First-principles data

Hf_Nb (q = 0) in AuNbHf in No. 129 (24-site supercell, all Δμ = 0 relative to the elemental phases) was studied in TM (remark: doubtful: it includes the strain energy of another functional's geometry), where its formation energy E_f equals 0.19 eV.

Within r2SCAN+D3(BJ), the Rh5Ti (1 0 0) surface in No. 65 (t_film = 3.8 Å) is found to have a work function of 4.77 eV.